Computed values

We ran r²SCAN on ordered Zn₄Al₀.₅Ga₀.₅ [C2/m, monoclinic] and found that its unit-cell parameter a is 22.26 angstrom, its b-axis lattice constant is 2.854 angstrom, its lattice constant c is 4.671 angstrom, its ρ is 6.942 g/cc, its average distance from each atom to its closest neighbor is 2.656 angstrom and its conventional-cell β is 92.42 °.

When NbCuCo [P6₃/mmc, hexagonal] is calculated with HSE06, the ΔH_f is 0.24 eV atom⁻¹.

We ran HSEsol on Ni₃Au [P6₃/mmc, hexagonal] (in the unit cell of Ni₃In) and found that its total magnetic moment per atom is 0.58 Bohr magnetons per atom. As measured, unstrained Ni0.75Au0.25 (alloy, Fm-3m) has a saturation moment per atom of 0.32 μB (quenched solid solution, from saturation magnetisation extrapolated to 0 K).

We ran HSE06 on Cs2PbZn2S4 [C2/m] (+0.8% biaxial strain in the (001) plane) and found that its strong-absorption onset (α = 10 μm⁻¹) is 3.753 eV, its reflectivity R(λ = 589 nm) is 17.22 %, its n at 589 nm is 2.419, its optical constant k at λ = 589 nm is 0.000, its n at 193 nm is 1.826 and its optical constant k at λ = 193 nm is 1.446.

We ran PBEsol on In5N2Sb3 [Imm2] and found that its N(E) within ~0.2 eV of E_F is 0.268 states/eV per atom.

When Sr₂MgS₃ [P-3m1, trigonal] is calculated with LDA, the volume per atom is 22.7 Å³ per atom.

We ran MACE-MPA-0 (machine-learned potential) on Fe₆PtPdIr₂ [P4mm, tetragonal] (remark: not the ground state) and found that its ΔH_f is -0.04 eV atom⁻¹.

When Ba6NiCu [P-31c] is calculated with LDA, the volume per atom is 43.0 Å³ per atom.